HfTaSi3C5 (No. 8) by EV93 -> density of states within about 0.2 eV of the Fermi level 0.185 states/eV per atom
LaBi (lanthanum bismuthide) (No. 123), at 3 GPa by TM -> density of states within about 0.2 eV of the Fermi level 0.486 states/eV per atom
Li5PS (No. 123) by DFT-PBEsol (remark: without LO-TO splitting) -> top optical phonon 487 cm⁻¹
Li2In2SiS6 (Cc) by MACE-MPA-0+D3(BJ) (machine-learned potential) -> shear modulus (Hill average) 19.28 GPa, Young's modulus (Hill average) 48.96 GPa, Poisson's ratio (Hill average) 0.270, longitudinal speed of sound in a polycrystal 4.315 km/s, transverse speed of sound in a polycrystal 2.424 km/s, elastic Debye temperature 289.5 K
TiTcNiAl (F-43m) by MS2 -> density of states within about 0.2 eV of the Fermi level 0.085 states/eV per atom
Co4CuAl5 (No. 166), (0001) plane strained biaxially by +2% by v2-sregTM -> density of states within about 0.2 eV of the Fermi level 0.614 states/eV per atom
Ba7Y3O2 (Cmmm) by DFT-PBEsol -> calculated band gap 0.00 eV
Ga2NAs (R3m) by DFT (r2SCAN) -> lattice constant a 3.594 Å, lattice constant c 17.99 Å, density 5.651 g/cm³, mean distance to the nearest neighbour 2.095 Å, shortest distance from N to its first shell of neighbours 1.951 Å, longest distance from N to its first shell of neighbours 2.143 Å